Within r²SCAN, Sc2Hf3NbN6 [C2/m, #12] is found to have an absorption cross section per particle volume (C_abs/V) for a small sphere immersed in water, 400 to 700 nm of 53 μm²/μm³ and an absorption cross section per particle volume (C_abs/V) for a small sphere immersed in water, 700 to 1350 nm of 2.2 μm²/μm³.
HfZr12Al3 [P4/mmm, #123] was studied in r²SCAN, where its absorption cross section per particle volume (C_abs/V) for a small sphere immersed in water, 400 to 700 nm equals 14 μm²/μm³ and its absorption cross section per particle volume (C_abs/V) for a small sphere immersed in water, 700 to 1350 nm equals 4.2 μm²/μm³.